1. trisilylamine adsorbed on fluorinated anatase TiO2(101), with 5.2 terminal F and 5.2 bridging F per nm², coverage 0.86 per nm², intact: r2SCAN+rVV10 (remark: the gap nearly closes, so it's sensitive to the cell and method; at best metastable, as a reacted form is lower in r2SCAN+rVV10) closest nonbonded contact between adsorbate Si and surface F 3.17 angstrom
2. SiH2Cl2 adsorbed on fluorinated α-Al2O3(1-102), with 8.2 terminal F and 8.2 bridging F per nm², coverage 0.82 per nm², intact: r2SCAN+rVV10 (remark: the surface is metastable, as it has a lower form) closest nonbonded contact between adsorbate Si and surface F 3.16 angstrom, maximum change in Si–Cl bond length upon adsorption 0.007 angstrom, maximum change in Si–H bond length upon adsorption -0.001 angstrom